Crystal  Symmetry  Theory  Remark  Energy of formation [eV per atom]  measured
LuY2FeCo8  R3m  N12  doubtful: it includes the strain energy of another functional's geometry  -0.15  -
Nb8Se3S  I4mm  rVV10  -  -0.54  -
marcasite-type NiSe2  Pnnm  SCAN+rVV10  doubtful: it includes the strain energy of another functional's geometry  -0.25  NiSe2 (Pa-3): formation enthalpy -115.5 kJ/mol (298.15 K, direct reaction calorimetry)
WTiO4  Pmc2_1  r²SCAN+rVV10  doubtful: it includes the strain energy of another functional's geometry  -2.42  -
orthorhombic Pt3Si  -  BEEF-vdW  doubtful: it includes the strain energy of another functional's geometry  -0.48  Pt3Si (phase not stated): formation enthalpy -210.9 kJ/mol
NaHfZr2O6  Cm  DFT (r2SCAN)  -  -3.35  -
MgSc5N6  C2/m  r²SCAN-L  doubtful: it includes the strain energy of another functional's geometry  -1.83  -
Fe3Co2Ni7  C2  BEEF-vdW  doubtful: it includes the strain energy of another functional's geometry  -0.04  -
Ti5Sb  Cmmm  PET-OMat-S (machine-learned potential)  -  -0.23  -
In4GaN5  I4/m  DFT (LDA)  doubtful: it includes the strain energy of another functional's geometry  -0.25  -
Cs2MgCl4  I4/mmm  PET-MAD-S 1.6 (machine-learned potential)  -  -2.29  -
La4Sn2O  I4/mmm  DFT-PBEsol  -  -1.34  -
Y3MnAl3Si2  P-62m  DFT-PBEsol  not the ground state  -0.64  -
ThAu2Si2  I4/mmm  r²SCAN+SOC  doubtful: it includes the strain energy of another functional's geometry  -0.60  -
K2NaIrH6  Fm-3m  hybrid DFT (HSE06)  -  -0.44  -
KRuS3  R-3m  PET-OMat-S (machine-learned potential)  -  -0.51  -
TiCu2Ni3  Imm2  hybrid DFT (HSE06)  -  -0.02  -
FrRbK2Br2Cl2  P2/m  DFT-PBEsol  -  -1.88  -
Co21B6Sn2  Fm-3m  PET-OMat-S (machine-learned potential)  -  -0.18  -
Sc2GaAl2N5  R-3m  MS1  doubtful: it includes the strain energy of another functional's geometry  -1.25  -
ZrNi2Te3  P21/m  rev-vdW-DF2  -  -0.54  -
La2AuGe  P4/mmm  BLYP  doubtful: it includes the strain energy of another functional's geometry  -0.73  -
CdSr2Ca2O5  Cm  DFT (r2SCAN)  -  -2.74  -
Hf6PdSb  Pm-3  DFT (r2SCAN)  -  -0.30  -